{"formula": "tetragonal PtZn8", "sg": "I4/mmm", "xc": "DFT-LDA", "DOS near EF (about ±0.2 eV) [states/eV per atom]": 0.272}
{"formula": "6R-tantalum(IV) sulfide", "sg": "R3m", "case": "-1.6% uniaxial strain along [1-100]", "xc": "rev-vdW-DF2", "DOS near EF (about ±0.2 eV) [states/eV per atom]": 0.567, "E_strain [meV per atom]": 2.881, "applied uniaxial stress (σ > 0 for tension) [GPa]": -2.920}
{"formula": "trigonal Sr6Pt2Au", "sg": "P-31m", "case": "+2.4% biaxial strain in the (0001) plane", "xc": "DFT (PBEsol)", "remark": "doubtful: the k-mesh, or the interpolation on it, may be too coarse", "DOS near EF (about ±0.2 eV) [states/eV per atom]": 0.531}
{"formula": "WTa2Co", "sg": "R-3m", "xc": "AM05", "DOS near EF (about ±0.2 eV) [states/eV per atom]": 1.068, "⟨vF⟩ [10⁵ m/s]": 3.050}
{"formula": "rhombohedral IrRhNi2Al4", "sg": "R-3m", "xc": "DFT (r2SCAN)", "DOS near EF (about ±0.2 eV) [states/eV per atom]": 0.549}
{"formula": "rhombohedral Ru3Al4", "sg": "R-3m", "xc": "DFT (r2SCAN)", "DOS near EF (about ±0.2 eV) [states/eV per atom]": 0.411}
{"formula": "orthorhombic NiCu3", "sg": "Pmm2", "xc": "AM05", "DOS near EF (about ±0.2 eV) [states/eV per atom]": 0.579, "⟨vF⟩ [10⁵ m/s]": 4.386}
{"formula": "rhombohedral sulphur", "sg": "R-3m", "case": "at 1.5 GPa", "xc": "r2SCAN+D3(BJ)+SOC", "DOS near EF (about ±0.2 eV) [states/eV per atom]": 0.303}
{"formula": "tetragonal Au5Al", "sg": "P4/mmm", "case": "+1.6% biaxial strain in the (001) plane", "xc": "MS0", "DOS near EF (about ±0.2 eV) [states/eV per atom]": 0.271, "mean biaxial stress (tension positive) [GPa]": 1.566}
{"formula": "Sr2FeIr4Ge3", "sg": "P-4m2", "xc": "MGGAC", "DOS near EF (about ±0.2 eV) [states/eV per atom]": 0.481, "spin polarisation near the Fermi level [%]": -31.34, "largest local magnetic moment (spin contribution) [μB]": 3.255}
{"formula": "tetragonal NbMoCr2N2", "sg": "P4mm", "xc": "WC", "DOS near EF (about ±0.2 eV) [states/eV per atom]": 0.421}
{"formula": "Ti2NbN3", "sg": "Immm", "xc": "DFT (PBEsol)", "DOS near EF (about ±0.2 eV) [states/eV per atom]": 0.420}
{"formula": "tetragonal Ti2Pd4Ni2B", "sg": "I4/mmm", "xc": "PBEsol+SOC", "DOS near EF (about ±0.2 eV) [states/eV per atom]": 1.454, "largest local magnetic moment (spin contribution) [μB]": 0.626, "magnitude of the largest atomic orbital magnetic moment [μB]": 0.007}
{"formula": "tetragonal HfVSb", "sg": "I4/mmm", "case": "+1% biaxial strain in the (110) plane", "xc": "revTPSS", "DOS near EF (about ±0.2 eV) [states/eV per atom]": 0.557}
{"formula": "monoclinic MoPt2Se4STe", "sg": "Cm", "xc": "DFT (PBEsol)", "DOS near EF (about ±0.2 eV) [states/eV per atom]": 0.431}
{"formula": "rhombohedral Hf3In2", "sg": "R-3m", "xc": "DFT-LDA", "DOS near EF (about ±0.2 eV) [states/eV per atom]": 0.947}